According to DD-r2SCAN, the vacancy-magnesium pair (V_C–Mg_Si) in 4H-SiC in P63mc (on the hexagonal site of C and the quasi-cubic site of Si, net spin 0 μB at charge 0 and 1 μB at charge -1) (remark: such values missed their lab check) has a vertical emission energy for radiative electron capture at charge state 0 of 0.71 eV, a vertical optical transition energy for electron ionization at q = -1 of 1.65 eV, a vertical emission energy for radiative hole capture at charge state -1 of 1.85 eV and a vertical photoionization energy for hole emission from charge state 0 of 2.80 eV.

At the DFT-HSE06 level, a cobalt-for-zirconium substitution (Co_Zr) in monoclinic ZrO2 in P21/c (net spin 4 μB at charge +1 and 5 μB at charge 0) (remark: the same atoms are lower as another defect; the spin is unsure; such energies were too low in their lab check) shows a vertical emission energy for radiative electron capture at charge state +1 of 3.58 eV.